First-principles data

compound  symmetry  theory  result
SbO2F  C2/c  the study of doping limits (r²SCAN, against HSE06's band edges)  p-type doping limit above the VBM 2.03 eV; n-type Fermi-level pinning position below the conduction band edge 0.56 eV
La2ZnO4  I4/mmm  the study of doping limits (r²SCAN, against HSE06's band edges)  p-type doping limit above the VBM 0.36 eV; n-type Fermi-level pinning position below the conduction band edge 0.20 eV
SiSe2  P4_2/nmc  the study of doping limits (r²SCAN+rVV10, against HSE06's band edges)  p-type doping limit above the VBM -1.20 eV; n-type Fermi-level pinning position below the conduction band edge -0.64 eV
Mg8SbTe6I  Pmn2_1  the study of doping limits (r²SCAN+rVV10, against HSE06's band edges)  p-type doping limit above the VBM 1.23 eV; n-type Fermi-level pinning position below the conduction band edge 1.05 eV; lower of the two doping limits, each measured into the gap from its band edge 1.05 eV
CaSiO3  Cmcm  the study of doping limits (r²SCAN, against HSE06's band edges)  p-type doping limit above the VBM 1.08 eV
Y4PoTe5  F222  the study of doping limits (r²SCAN+rVV10, against HSE06's band edges)  p-type doping limit above the VBM 0.29 eV; n-type Fermi-level pinning position below the conduction band edge -0.91 eV
PtGeS  Pca2_1  the study of doping limits (r²SCAN, against HSE06's band edges)  p-type doping limit above the VBM -0.39 eV; n-type Fermi-level pinning position below the conduction band edge -0.81 eV
ordered MgGe0.5Si0.5P2  I-4  the study of doping limits (r²SCAN+rVV10, against HSE06's band edges)  p-type doping limit above the VBM 0.45 eV; n-type Fermi-level pinning position below the conduction band edge 0.07 eV; higher of the two doping limits, each measured into the gap from its band edge 0.45 eV
KLa2AgTe4  P21/c  the study of doping limits (r²SCAN+rVV10, against HSE06's band edges)  p-type doping limit above the VBM 0.80 eV; n-type Fermi-level pinning position below the conduction band edge 0.65 eV; lower of the two doping limits, each measured into the gap from its band edge 0.65 eV
ordered In0.5Ga0.5As  Pmn2_1  the study of doping limits (r²SCAN+rVV10, against HSE06's band edges)  p-type doping limit above the VBM -0.73 eV; n-type Fermi-level pinning position below the conduction band edge -0.73 eV
BaTe  P6_3/mmc  the study of doping limits (r²SCAN+rVV10, against HSE06's band edges)  p-type doping limit above the VBM -0.51 eV; n-type Fermi-level pinning position below the conduction band edge -1.54 eV
CsGaS2-mC64  -  the study of doping limits (r²SCAN, against HSE06's band edges)  p-type doping limit above the VBM 0.10 eV; n-type Fermi-level pinning position below the conduction band edge 0.37 eV
MgGa2TeSe3  P1  the study of doping limits (r²SCAN+rVV10, against HSE06's band edges)  p-type doping limit above the VBM 1.01 eV; n-type Fermi-level pinning position below the conduction band edge 0.70 eV; lower of the two doping limits, each measured into the gap from its band edge 0.70 eV
Mg24HgZn7O32  P-42m  the study of doping limits (r²SCAN, against HSE06's band edges)  p-type doping limit above the VBM -1.23 eV; n-type Fermi-level pinning position below the conduction band edge 2.54 eV
Hf2GeAsS4  P-3m1  the study of doping limits (r²SCAN+rVV10, against HSE06's band edges)  p-type doping limit above the VBM -0.09 eV; n-type Fermi-level pinning position below the conduction band edge -0.48 eV
In2SiO5  C2/c  the study of doping limits (r²SCAN, against HSE06's band edges)  p-type doping limit above the VBM 1.18 eV; n-type Fermi-level pinning position below the conduction band edge -1.25 eV
SrGa2S4  Fddd  the study of doping limits (r²SCAN, against HSE06's band edges)  p-type doping limit above the VBM 0.07 eV; n-type Fermi-level pinning position below the conduction band edge 0.54 eV
Ge3Si3N8  P-6  the study of doping limits (r²SCAN, against HSE06's band edges)  p-type doping limit above the VBM 0.15 eV; n-type Fermi-level pinning position below the conduction band edge 0.38 eV
LiSbO3  R3c  the study of doping limits (r²SCAN, against HSE06's band edges)  p-type doping limit above the VBM 1.64 eV; n-type Fermi-level pinning position below the conduction band edge -0.72 eV
ordered InAs0.75P0.25  P-43m  the study of doping limits (r²SCAN, against HSE06's band edges)  p-type doping limit above the VBM -0.52 eV; n-type Fermi-level pinning position below the conduction band edge -1.23 eV
CaTbAlTe4  Pnma  the study of doping limits (r²SCAN+rVV10, against HSE06's band edges)  p-type doping limit above the VBM 0.83 eV; n-type Fermi-level pinning position below the conduction band edge 0.65 eV; lower of the two doping limits, each measured into the gap from its band edge 0.65 eV
ordered Ga0.8Al0.2N  I-4  the study of doping limits (r²SCAN+rVV10, against HSE06's band edges)  p-type doping limit above the VBM 0.19 eV; n-type Fermi-level pinning position below the conduction band edge -1.20 eV
3R-CuGaO2  -  the study of doping limits (r²SCAN+rVV10, against HSE06's band edges)  p-type doping limit above the VBM -0.72 eV; n-type Fermi-level pinning position below the conduction band edge 0.72 eV
CuP15  P21  the study of doping limits (r²SCAN, against HSE06's band edges)  p-type doping limit above the VBM 0.86 eV; n-type Fermi-level pinning position below the conduction band edge 0.68 eV; lower of the two doping limits, each measured into the gap from its band edge 0.68 eV
ZnSc4Ga2GeS12  P2_1  the study of doping limits (r²SCAN, against HSE06's band edges)  p-type doping limit above the VBM 1.28 eV; n-type Fermi-level pinning position below the conduction band edge 0.74 eV; lower of the two doping limits, each measured into the gap from its band edge 0.74 eV
CaO2  C2/c  the study of doping limits (r²SCAN, against HSE06's band edges)  p-type doping limit above the VBM -0.64 eV
CaCdO2  R-3m  the study of doping limits (r²SCAN, against HSE06's band edges)  p-type doping limit above the VBM 0.41 eV; n-type Fermi-level pinning position below the conduction band edge -0.05 eV
SiC  Pnnm  the study of doping limits (r²SCAN, against HSE06's band edges)  p-type doping limit above the VBM -0.59 eV; n-type Fermi-level pinning position below the conduction band edge -0.82 eV
Cd3In3As2PSe3  Cm  the study of doping limits (r²SCAN, against HSE06's band edges)  p-type doping limit above the VBM 0.38 eV; n-type Fermi-level pinning position below the conduction band edge -0.74 eV
ordered CaTe0.25S0.75  P2_1/m  the study of doping limits (r²SCAN+rVV10, against HSE06's band edges)  p-type doping limit above the VBM -0.64 eV; n-type Fermi-level pinning position below the conduction band edge -1.21 eV; higher of the two doping limits, each measured into the gap from its band edge -0.64 eV
orthorhombic KNbO3  -  the study of doping limits (r²SCAN, against HSE06's band edges)  p-type doping limit above the VBM 1.17 eV; n-type Fermi-level pinning position below the conduction band edge -1.09 eV
MgBeTe2  Pna2_1  the study of doping limits (r²SCAN, against HSE06's band edges)  p-type doping limit above the VBM -0.29 eV; n-type Fermi-level pinning position below the conduction band edge 1.05 eV